crystal, symmetry, functional, result
Co2PdPt4Cu, P4mm, r2SCAN, electronic density of states N(EF) with SO coupling 0.85 per eV per atom
barite-type BaBeF₄, -, r2SCAN, shortest Be–F bond length 1.53 Å; shortest Ba–F bond length 2.68 Å